OFR2 predicts that Cs2ZnH4 [I4/mmm] has an enthalpy of formation of -0.2 eV per atom.